Computed values

Crystal	System	Theory	Remark	Switching energy barrier [meV per 4-atom cell]
SnS-type phase of monolayer SnS	-1% equibiaxial strain, uniform 180° polarization switching, no cell relaxation	r²SCAN+rVV10	not checked against measurements	79.32